{"formula": "Tl4BiSb3", "sg": "I4/mmm", "case": "on the lattice of In4BiSb3", "xc": "r²SCAN+D3(BJ)", "density of states within about 0.2 eV of the Fermi level [states/eV per atom]": 0.445}